According to r2SCAN+rVV10 with HSE06 band edges, the Nb(110)/WS2(0001) interface (remark: this method failed a lab check: a barrier's change between two metals on one substrate) has an n-type Schottky barrier of 0.63 eV and a p-type Schottky barrier of 0.87 eV.

According to r2SCAN with hybrid band edges, the Al0.9In0.1O1.29N0.14/GaN interface (remark: a learned potential made the glass; this method failed a lab check: barrier for electrons) has a conduction band offset (barrier for electrons) of 1.484 eV.